Simulation summary

According to PET-OMAD-S (machine-learned potential), Ti substituting for Y (Ti_{Y}) in YB2C2 (No. 127) (1 in 8) has an energy of substitution of 2.23 eV. According to GGA-PBE, GaAl3N4 (P3m1) has a lattice parameter along the a axis of 3.150 angstrom, a c-axis lattice parameter of 10.16 angstrom, a mass density of 3.931 g/cm^3, a nearest-neighbor distance averaged over all atoms of 1.914 angstrom and a min. internuclear distance of 1.909 angstrom. At the GGA-PBE level, Ge3C (No. 115) shows a DOS within ~0.4 eV of EF of 0.146 states/eV per atom and an enthalpy of mixing ΔH_mix with respect to pure Fd-3m carbon and Fd-3m germanium of 535.0 meV atom⁻¹. According to LDA, SnSi2GeO8 (No. 2) (remark: doubtful: it includes the strain energy of another functional's geometry) has a mixing energy relative to SnSi3O8 and SnGe3O8 in the C2/m structure of 1.125 meV atom⁻¹.